[PBEsol+U] LiMnF3 [R-3]: highest spin magnetic moment among all atomic sites = 4.616 μB